## Hf<sub>2</sub>ZrGeO<sub>8</sub> (I-42m, no. 121)
r²SCAN results
bulk modulus K: 224 GPa

## ScBr<sub>2</sub> (P-3m1, no. 164)
r2SCAN+D4 results
maximum local magnetic moment: 0.25 Bohr magnetons
J<sub>s</sub>: 0.00 T
absolute value of the spin polarization at E<sub>F</sub>: 0.00 %
E(lowest non-FM order) − E(FM): -6 meV per magnetic atom

## Ti<sub>5</sub>Pt<sub>2</sub>Cu<sub>3</sub>In<sub>3</sub>Sn<sub>2</sub> (Cm, no. 8)
r²SCAN results
average volume per atom: 19 A^3/atom

## Hf5Sn2N4 (P63/mmc)
r²SCAN results
formation enthalpy: -1.4 eV atom⁻¹